Calculated properties

alpha-Al2O3 in R-3c, C on O's site next to C on O's site, charge 0, spin 1, about C1 symmetry, nucleus: Al with 5 O at 1.86 to 2.02 Å and 1 C at 2.05 Å, 2.95 Å from the atom with the most spin by DD-PBE0 on HSE06 geometries → quadrupole coupling eQVzz/h of ²⁷Al -5.09 MHz, net spin on the atom (in its Voronoi cell) 0.081 electrons
wurtzite AlN in P63mc, Li on Al's site next to a vacancy of N, charge +2, spin 1/2, about Cs symmetry, nucleus: Al with 4 N at 1.89 to 1.90 Å, 2.87 Å from the atom with the most spin by DD-PBE0 on HSE06 geometries → quadrupole coupling eQVzz/h of ²⁷Al 1.27 MHz, net spin on the atom (in its Voronoi cell) -0.003 electrons